transition-state theory on rev-vdW-DF2//r²SCAN+rVV10 predicts that the reaction N-H* + Ru(tmm)(CO)3 → N-Ru(CO)3(tmm·H)* (Ru(tmm)(CO)3 = tricarbonyl(trimethylenemethane)ruthenium) at a full inhibitor layer of benzoic acid (bound by PhCOOH + NH2* → C7H5O2* + NH3; 4.3 per nm²) on a-Si3N4 with an areal density of 4.3 per nm² for NH2 and 4.3 per nm² for NH (1.16 nm² supercell, gas pressure 10 Pa) (remark: not checked against measurements; from a constrained structure, not a true saddle; its edge-sharing tetrahedra may be unusually reactive; one patch of a glass that a learned potential made; the final products' energy is unknown; the slab has a lower form; with estimated vibrations) has a log10(net TOF / s⁻¹) at 150 °C, without competing reactions of -56.5, a log10(net TOF / s⁻¹) at 250 °C, without competing reactions of -45.8 and a log10(net TOF / s⁻¹) at 350 °C, without competing reactions of -38.5.
ωB97X-D3(BJ) gives gaseous HfCp2Cl⁺ (singlet, cation of: chlorobis(cyclopentadienyl)hafnium) a min. Hf-C distance (centre to ligand) of 2.442 Å, a maximum centre-to-ligand Hf–C distance of 2.469 Å, a Hf–Cl interatomic distance of 2.345 Å, a θ_min(Cl–Hf–Cp) of 112 degrees, a widest angle at hafnium between chlorine and a cyclopentadienyl ring centroid of 113 degrees and a Cnt–Hf–Cnt angle (Cnt = cyclopentadienyl centroid) of 135 degrees.
rev-vdW-DF2 on r²SCAN+rVV10 geometries gives Au/1H-WS2 monolayer with one upper-face S monovacancy (one Au atom, no substrate) (remark: not checked against measurements) an Eb(top→bottom) through the sheet, referenced to the landing site of 6.59 eV and an energy barrier for penetration through the sheet from below, measured from the landing site of 4.82 eV.
binary-encounter-Bethe (BEB) theory on Hartree-Fock orbitals with an ωB97M-V threshold predicts that gaseous GeH3(vinyl) (name: vinylgermane) (remark: not checked against measurements) has a total ionisation cross section σ_ion for 12 eV electrons of 0.277 Å², a total ionisation cross section σ_ion for 15 eV electrons of 1.45 Å², a total ionisation cross section σ_ion for 20 eV electrons of 3.62 Å², a total ionisation cross section σ_ion for 30 eV electrons of 6.72 Å², a total ionisation cross section σ_ion for 50 eV electrons of 8.95 Å² and a total ionisation cross section σ_ion for 70 eV electrons of 9.24 Å².
transition-state theory on r²SCAN+rVV10 predicts that the reaction Hf-O + NH3 → Hf-NH2 + H-O of one molecule with one Hf-O bond in amorphous HfO2 (at one 1.92 Å bond picked for a low transition state and for a low product, with the attacked Hf bonded to 7 O, and the leaving O to 2 Hf at an angle of 113° to the bond) (remark: not checked against measurements; a learned potential made the glass; other bonds change too; the search is unsure in glasses with a metal; the attacked bond doesn't fully break; no tunnelling or back reaction) has a log10 of the rate in s⁻¹, normalized per bond, at the equilibrium gas loading for 1 bar and 400 °C of 4.1 and a log10 of the rate in s⁻¹, normalized per bond, at the equilibrium gas loading for 1 bar and 900 °C of 4.4.
DFT-HSE06 gives interstitial-type O defect near the boundary of non-crystalline Al2O3 on non-crystalline InGaZnO4 (2.3 Å into the amorphous Al2O3 from interface 1, bonded to 1 Al + 1 In + 1 O at charge +1, bonded to 2 Al + 1 In at charge -2) (remark: one site in one model) a net spin polarization N↑ − N↓ in charge state 0 of 0.00 μB, a length of the shortest bond formed by the O atom, with O, in the 0 charge state of 1.489 Å and an IAO atomic charge of O for the defect in charge state 0 of -0.45 e.
scalar-relativistic r²SCAN predicts that an isolated pair of neutral Na and Cs atoms (lowest electronic state found, spin-unrestricted) has a net number of unpaired spins at a separation of 3.25 Å of 0.00.
rev-vdW-DF2 predicts that an ordered monolayer of the phosphonic acid C4H11O3P (R-PO(OH)2 → RPO3H* + H*, R = butyl, H* on a surface anion) on bare wurtzite ZnO(10-10) (2.39 molecules/nm², 2 per cell) (remark: protons moved, so the layer isn't quite the equation's product) has a total number of gauche linkages in the tails of 0 per cell, a mean number of adsorbate–substrate bonds of 2 per molecule and a bond length ⟨r(O_mol–Zn_surf)⟩ of 1.95 Å.
DFT-r2SCAN predicts that an O atom (bonded to 1 In, 1 Ga and 1 Zn; 3.75 Å from the defect) at interstitial H (charge -1; as a hydroxyl; nearest metals Zn at 2.4 Å, Zn at 2.5 Å, Zn at 2.6 Å, In at 2.6 Å and Ga at 2.8 Å) in amorphous-phase InGaZnO4 (remark: not checked against measurements; a learned potential made the glass; it may ionize in a larger cell; metals trap two of the electrons, and in HSE06 such forms are almost never as stable as charge +1; without the cell's charged background, about 0.2 eV higher per unit of positive charge; with the core hole its sign may differ) has an O 1s binding energy shift in the initial-state approximation, relative to the O mean in the pristine film of -0.25 eV and an initial-state O 1s core-level binding energy shift relative to the same atom in the defect-free structure of -0.07 eV.
r²SCAN+rVV10 predicts that MeNH2 adsorbed on amorphous SiO2 with 4.1 OH per nm² (molecular adsorption, coverage 0.69 nm⁻²) (remark: one small patch, and a learned potential made the glass; the surface is metastable, as it has a lower form) has a net charge of the adsorbed species by Bader partitioning of 0.12 e and an E_vac(after adsorption) − E_vac(before adsorption) of -0.06 eV.
rev-vdW-DF2 gives the reaction CH3C(O)CHC(CH2)O* → CH3CCHC(CH2)O* + O* on Al/Co-terminated CoAl(110) (remark: not checked against measurements) a ΔEr (each adsorbed species calculated separately) of -0.26 eV.
r²SCAN on r²SCAN+rVV10 geometries gives the adsorbed product of the step N-H* + Hf(NMe2)4 → N-Hf(NMe2)3* + HNMe2 on fully NH-covered TiN(111), with NH on the N sites that continue the bulk lattice (surface concentration Γ = 1.08 nm⁻²) (remark: an idealized termination; the product may have lower forms) a surface work function in the presence of the adsorbate of 3.45 eV.
DFT-PBEsol gives off-center substitutional P at the Zr site in Si2Zr (space group No. 63) (remark: not checked against measurements) a relative formation energy of P (most stable site = 0) under extreme Zr-rich conditions, at which a native defect forms at no energy cost of 5.44 eV, a relative formation energy of P (most stable site = 0) under extreme Si-rich conditions, at which a native defect forms at no energy cost of 0.00 eV and an E_f − E_f,min for P sites at mid-range chemical potentials of 2.70 eV.
r²SCAN+rVV10 predicts that wurtzite AlN with Be on 16.7% of the cation sites and Ge on 16.7% of the cation sites (stress-free, one quasi-random Al32Be8Ge8N48 cell) has an effective coordination number of nitrogen of 3.9 and an average first-shell bond length of N of 1.866 Å.
optB88-vdW//rev-vdW-DF2 predicts that H atom transfer from adsorbed N(CH3)2 to the Si-terminated CoSi2(111) surface, leaving CH3NCH2* (remark: the same calculation in rev-vdW-DF2 missed its lab check) has a forward activation barrier from the adsorbed reactant of 1.19 eV.
a mean-field microkinetic model on optB88-vdW//rev-vdW-DF2 (worse than guessing on published processes) gives Al3Ti growth by thermal ALD on the aluminum-terminated (110) surface of Al3Ti with Ti(C6H6)2 as the first precursor and AlH3(N(CH3)3) as the second (doses: 10 Pa for 2 s then 100 Pa for 10 s, with 5 s purges) (remark: this model missed its lab check; the model has no sink for the precursor's carbon, so any that stays limits growth; the cycles deposit an excess of the co-reactant's metal, with solid Al4C3 favoured; the co-reactant alone keeps depositing its own metal) a net Al gain per ALD cycle at a substrate temperature of 400 °C of 1.1e+07 atoms/nm² and a net Ti gain per ALD cycle at a substrate temperature of 400 °C of 0.042 atoms/nm².